DFT results

NbVO₅ [Pnma], Sc substituting for Nb, on 1 of 4 sublattice sites | HSE06 hybrid DFT | computed gap between filled and empty levels 1.323 eV | net spin moment of the cell 2 μB | largest spin moment on one atom 0.726 μB